Computed values

[r²SCAN] LiGdP4O12 in C2/c: elastic constant (C44) = 24.0 GPa, elastic constant (C55) = 35.0 GPa, elastic constant (C66) = 38.4 GPa, elastic constant (C15) = 11.5 GPa, elastic constant (C25) = -2.0 GPa, elastic constant (C35) = 14.6 GPa
[r²SCAN] Ca3PdSn5 in #189: elastic constant (C11) = 74.0 GPa, elastic constant (C12) = 60.6 GPa, elastic constant (C13) = 26.7 GPa, elastic constant (C33) = 101 GPa, elastic constant (C44) = 26.0 GPa
[r2SCAN+rVV10] C6H12Cl4N2O2Sn in #2: elastic constant (C24) = 0.7 GPa, elastic constant (C25) = 0.5 GPa, elastic constant (C26) = -1.3 GPa, elastic constant (C34) = -0.3 GPa, elastic constant (C35) = -1.8 GPa, elastic constant (C36) = -2.9 GPa
[r²SCAN] BaPdRhO6 in #149: elastic constant (C11) = 172 GPa, elastic constant (C12) = 93.6 GPa, elastic constant (C13) = 62.9 GPa, elastic constant (C33) = 112 GPa, elastic constant (C44) = 33.6 GPa, elastic constant (C15) = -13.1 GPa
[r²SCAN] HfCo2Ga5 in #139: elastic constant (C11) = 229 GPa, elastic constant (C12) = 68.1 GPa, elastic constant (C13) = 94.6 GPa, elastic constant (C33) = 215 GPa, elastic constant (C44) = 82.5 GPa, elastic constant (C66) = 87.9 GPa
[r2SCAN+U] BaLaMnO4 in Pnma: elastic constant (C11) = 198 GPa, elastic constant (C12) = 79.6 GPa, elastic constant (C13) = 79.8 GPa, elastic constant (C22) = 250 GPa, elastic constant (C23) = 79.8 GPa, elastic constant (C33) = 213 GPa
[r²SCAN] Li4Ca(BO3)2 in #58: elastic constant (C11) = 158 GPa, elastic constant (C12) = 65.1 GPa, elastic constant (C13) = 61.5 GPa, elastic constant (C22) = 136 GPa, elastic constant (C23) = 60.7 GPa, elastic constant (C33) = 117 GPa
[r2SCAN+U] Ni2PdO4 in #65: elastic constant (C11) = 193 GPa, elastic constant (C12) = 87.9 GPa, elastic constant (C13) = 98.2 GPa, elastic constant (C22) = 253 GPa, elastic constant (C23) = 90.9 GPa, elastic constant (C33) = 325 GPa
[r2SCAN+U] ZnNi2SbO6 in #146: elastic constant (C15) = 1.6 GPa
[r2SCAN+rVV10] Ba2As2Se5 in #4: elastic constant (C44) = 17.1 GPa, elastic constant (C55) = 23.5 GPa, elastic constant (C66) = 18.5 GPa, elastic constant (C15) = -2.6 GPa, elastic constant (C25) = -0.3 GPa, elastic constant (C35) = -0.3 GPa
[r²SCAN] MgUB2O7 in #57: elastic constant (C11) = 283 GPa, elastic constant (C12) = 116 GPa, elastic constant (C13) = 18.4 GPa, elastic constant (C22) = 224 GPa, elastic constant (C23) = 26.7 GPa, elastic constant (C33) = 125 GPa
[r²SCAN] Ti2Nb4C3S3 in #15: elastic constant (C44) = 138 GPa, elastic constant (C55) = 138 GPa, elastic constant (C66) = 118 GPa, elastic constant (C15) = -0.4 GPa, elastic constant (C25) = -1.4 GPa, elastic constant (C35) = 0.4 GPa